Simulation summary

zinc-blende hafnium carbide (F-43m, No. 216), uniaxial strain ∥ [001]: +3%; DFT-PBE; volume per atom: 16.2 Å³ per atom